Calculated properties

DFT-HSE06 run on CaLaSi2 in Cmcm finished: atomic volume = 24.9 Å3/atom
DFT-r2SCAN run on NiAu4Ag in P4/mmm finished: atomic volume = 16.3 Å3/atom
PET-OMat-S (machine-learned potential) run on rhombohedral In3Ga2B2P7 in R3m finished: atomic volume = 20.4 Å3/atom
DFT-r2SCAN run on monoclinic LiCuGa2Se2S2 in C2, under biaxial strain of -1.2% in the (010) plane finished: atomic volume = 20.5 Å3/atom